Calculated properties

The (010) surface plane of barium nickel fluoride BaNiF4 in Cmc21, orthorhombic (t_film = 7.2 Å) was studied in PBEsol, where its ionization potential equals 5.7 eV. Within TASK, the (010) surface plane of calcium tin selenide Ca2SnSe4 in Pbam, orthorhombic (t_film = 11.7 Å) is found to have an ionization potential of 5.3 eV. A sheet of ZrTeSe4 in C2/m (2 layers) was studied in r²SCAN+rVV10, where its ionization potential equals 5.7 eV. Within PBEsol, the (10-10) surface plane of calcium zinc oxide CaZnO2 in P3121, trigonal (t_film = 6.3 Å) is found to have an ionization potential of 4.8 eV. Within HSE06+D3, a sheet of hafnium titanium sulfide HfTiS4 in C2/m, monoclinic (1L) is found to have an ionization potential of 6.6 eV. A sheet of In4S5Br (far pair) was studied in TM (remark: doubtful), where its ionization potential equals 4.4 eV. Within HSE06, a (110) film of calcium tin selenide Ca3SnSe4 (~12 Å slab cut parallel to {100} of the cubic parent structure, with Mg occupying the outermost Ca sites) is found to have an ionization potential of 4.9 eV. The (010) surface of LaYS3 in P21/m (11.9 Å film) was studied in PBEsol, where its ionization potential equals 5.2 eV. Within GAM, the (010) Ga3NPSb surface in Cm, monoclinic (t_film = 7.5 Å) is found to have an ionization potential of 5.0 eV. the (100) Na3BrI2 surface in Immm, orthorhombic (t_film = 11.0 Å) was studied in r2SCAN, where its ionization potential equals 5.9 eV. the (100) orthorhombic ZnSnN2 surface in Pna21, orthorhombic (t_film = 8.8 Å) was studied in HSE06, where its ionization potential equals 5.6 eV. The (010) surface of Sc2MnNiO6 in P21/c (8.0 Å film) was studied in HSE06 (remark: not the ground state), where its ionization potential equals 6.9 eV.